DFT results

Formula & Symmetry & Case & Theory & Average surface energy of the two slab faces [J/m2] & Azimuthally averaged mean surface stress (tensile > 0) [N/m] \\
\hline
Y3Ru4Al12 & P63/mmc & (0001) surface, ending in 3 Al over Ru4Al2 and, on the other side, ending in Y3Al4 over 3 Al & r²SCAN & 1.78 & 0.7 \\